Calculated properties

According to r2SCAN+rVV10 on r2SCAN geometries, an interstitial Ta atom in fluorinated silicate glass (SiOF) containing 7% F (total cell charge 0, mean over cells of the lowest-energy site) (remark: not checked against measurements; the glass is a bond-switching model) has a solution energy referenced to bulk Ta of 3.68 eV and an insertion energy relative to an isolated Ta atom of -4.62 eV.
According to r²SCAN, the •Si≡Si3 defect near the HfO2/Si(001) interface (0.7 Å into the Si from interface 2, the lower (001) face of Si against HfO2, total charge 0, reaction: Si• + HF → Si-F + H) (remark: one path at one site in one model; the released atom ends up bonded, not free; more than one step, with one saddle converged; the reactants have a lower arrangement; a carrier stays in the bands, so the reacting atoms have another charge; not checked against measurements) has an E_TS − E_IS of 0.14 eV.
At the r²SCAN level, an O atom (bonded to 3 Ga and 1 Zn; 3.95 Å from the defect) at an O vacancy with one H 3.1 Å away (charge -1; as H on metal; the missing O was bonded to 3 Ga; the metals nearest to the vacant site are Ga at 1.6 Å, Ga at 2.3 Å, Ga at 2.6 Å, Ga at 3.0 Å and Zn at 3.2 Å) in In-Ga-Zn oxide (amorphous, 1:4:1 metal atomic ratio) (remark: not checked against measurements; a learned potential made the glass; it may ionize in a larger cell; metals trap two of the electrons, and in HSE06 such forms are almost never as stable as charge +1; includes a lasting rearrangement of the glass; without the cell's charged background, about 0.2 eV higher per unit of positive charge; with the core hole its sign may differ) shows an initial-state O 1s core-level shift (CLS) from the mean O binding energy in the defect-free film of 0.07 eV and an O 1s binding energy shift in the initial-state approximation, relative to the same atom without the defect of 0.21 eV.
According to HSE06, a complex of an interstitial H atom and a N atom occupying an O lattice site (H_i–N_O) in bixbyite indium oxide (Ia-3) (total magnetization (μB): 0 for q = +2, 1 for q = +1, metastable minimum for q = +2) (remark: one charge is never the lowest (negative U)) has an offset ΔQ of the potential energy curve minima for charge states +2 and +1 of 5.66 amu^½ Å and a maximum ionic displacement between the +2 and +1 charge states of 0.86 Å.
According to PBEsol ΔSCF on r2SCAN+rVV10 geometries, an O atom (bonded to H and C, and to Al of the surface; donating an H bond to O) of intact adsorbed EtOH on OH-terminated α-Al2O3(0001) with terminal and bridging OH densities of 5.1 and 5.1 nm⁻², respectively (coverage = 0.73/nm2) (remark: a bond of the surface opens) has a binding energy E_b of the oxygen 1s level with respect to the vacuum level of the surface without adsorbates (calibrated to one measured line) of 539.84 eV and an O 1s core-level shift with respect to the substrate line of 3.33 eV.
According to PBEsol on r2SCAN geometries, Si hopping between interstitial positions in TaTiN2 (I41/amd) (chemically ordered alloy) (remark: not checked against measurements) has a ΔE (true interstitial − most stable form, on a host atom's site) of 0.00 eV.
According to r2SCAN+rVV10, ZB BeO containing 41.7% magnesium (cation basis) (cell and ions relaxed to zero stress, single Be28Mg20O48 SQS cell) has a V per cation of 17.36 Å³.
At the r2SCAN ΔSCF on r2SCAN+rVV10 geometries level, a Zr atom (in C5H5Zr; bonded to 5 C, and to 3 O of the surface) of the adsorbed product of the step O-H* + (O)2Zr(C5H5)(NMe2)* → (O)3Zr(C5H5)* + HNMe2 (earlier: ZrCp(NMe2)3 binds at O-H and loses NMe2 as HNMe2, then the grafted group loses NMe2 as HNMe2 to another O-H) on hydroxylated monoclinic ZrO2(-111), with 4.5 bridging OH per nm² (coverage 0.75 per nm²) (remark: its lab check passed, but had no case like this; the product may have lower forms; less sure for a transition metal in a compound) shows a Zr 3d5/2 core-level shift with respect to the substrate line of -0.23 eV, an initial-state part of BE(Zr 3d5/2) − BE(substrate Zr 3d5/2) of -0.31 eV and a Zr 3d5/2 final-state shift vs. the substrate line of 0.08 eV.
According to r²SCAN, a complex of an O self-interstitial and a Si atom occupying a Ga lattice site (O_i–Si_Ga) in beta-gallium oxide (C2/m) (charge -1, at a 4-fold site of Ga, C1 symmetry, local vibrational mode: the highest of 3) (remark: the structure may be metastable in r2SCAN) has a fraction of the mode's kinetic energy on one O atom 1.71 Å from the defect Si atom of 0.57, a proportion of the vibrational mode's kinetic energy localised on the oxygen of the defect of 0.27, a proportion of the vibrational mode's kinetic energy localised on the silicon of the defect of 0.06 and a fraction of the mode's kinetic energy on one O atom 2.34 Å from the defect O atom of 0.04.
At the HSE06 on r2SCAN geometries level, an O atom (bonded to 1 In, 1 Ga and 1 Zn; 2.23 Å from the defect) at an O vacancy with one H 4.0 Å away (charge -1; as H on metal; the missing O was bonded to 1 In, 1 Ga and 1 Zn; the metals nearest to the vacant site are Ga at 1.4 Å, In at 1.7 Å, Zn at 2.2 Å, Zn at 3.3 Å and In at 3.5 Å) in InGaZnO4 in the amorphous phase (remark: such values missed their lab check; a learned potential made the glass; metals trap two of the electrons, and in HSE06 such forms are almost never as stable as charge +1) shows an electric quadrupole coupling constant C_Q of the O-17 nucleus of 5.72 MHz.
According to harmonic transition-state theory on RPBE//rev-vdW-DF2, the reaction Pt(CH3)3(Cp)* → Pt(CH3)3* + (Cp)* on Pt(111) (remark: only an estimate, as no saddle converged; the reactant is unbound in this method, so this means little) has a log10 k_fwd (s⁻¹) at 200 °C of 3.7, a log10 k_fwd (s⁻¹) at 300 °C of 5.3 and a log10 k_fwd (s⁻¹) at 400 °C of 6.4.
According to PBEsol + harmonic transition-state theory on rescaled r2SCAN geometries and vibrations, Cl hopping between interstitial positions in tantalum diboride (P6/mmm) (direction of maximum diffusivity, only weakly anisotropic, in 1 bar HCl + 1 bar H2, extrapolated from the dilute limit ignoring compound formation) (remark: not checked against measurements; the real crystal is probably full of vacancies, unlike this ideal one; the small cell strains the interstitial, raising its energy; the small cell strains the saddle, raising its energy) has a log10 permeability in atoms/(m·s) at 100 °C of -156.0, a log10 permeability in atoms/(m·s) at 400 °C of -79.1 and a log10 permeability in atoms/(m·s) at 800 °C of -43.4.
At the r2SCAN+rVV10 level, the band of the antisymmetric Mo-N stretch of N bonded to C and three Mo (the higher in wavenumber of 2 such; one mode per cell) at the reacting site after the step NMe2* → NMe* + CH3* (earlier: NMe2 is adsorbed alone) on bare Mo(110) (1.1 nm² cell) (remark: such values missed their lab check in r2SCAN+rVV10; the product may have lower forms) shows a harmonic normal-mode frequency of 411 cm^-1 and a ν̃_harm with H replaced by ²H of 398 cm^-1.
At the r2SCAN on HSE06 geometries level, a silicon–oxygen divacancy (V_Si–V_O) in zirconium silicate (I41/amd) (charge -1, spin 1/2, about C1 symmetry, nucleus: Si with 4 O at 1.62 to 1.63 Å, 3.74 Å from the atom with the most spin) (remark: this charge is never the stable one; the isotropic part lacks core polarization) shows an isotropic ²⁹Si hyperfine parameter A_iso of -26.5 MHz and a ²⁹Si anisotropic hyperfine parameter b (with A∥ = a + 2b) of -2.91 MHz.
According to LC-ωPBE-D3(BJ)/SMD//B3LYP-D4, the aqueous cleavage of the Al-O bond of Al(OH)F(H2O)-OAl(OH)2(H2O) (a cluster model of Al2O3) by H2O2 (keeping its O-O bond) (3 further explicit waters, etchant at 1 mol/L, a path on which the metal first binds the new group) (remark: this method missed its lab check; the metal has fewer neighbors than in many solids, so may react far more easily than its film; the metal may hold too few waters; ωB97M-V's barriers on metals are below measured ones; forms with a further bridge, which can be much lower, were left out) has an activation free energy at 25 °C (largest rise from the reactants or any earlier minimum) of 49.9 kJ mol⁻¹ and a log10 of the per-bond transition state theory rate in s⁻¹ at 25 °C in 1 M etchant of 4.0.
At the r2SCAN+rVV10 level, antipolar orthorhombic (Pbca) Hf0.5Zr0.5O2 doped with 12.5 cat.% Y, charge-compensated by oxygen vacancies on 3.12% of the O sites (epitaxial constraint: polar phase (001), biaxial strain +2%, orientation of lowest energy for this phase, 1 SQS, Hf14Zr14Y4O62) shows an effective number of nearest neighbors of Y of 6.6, a mean bond length around Y of 2.294 Å, an effective number of nearest neighbors of Hf of 6.6, a mean bond length around Hf of 2.136 Å, an effective number of nearest neighbors of Zr of 6.5 and a mean bond length around Zr of 2.152 Å.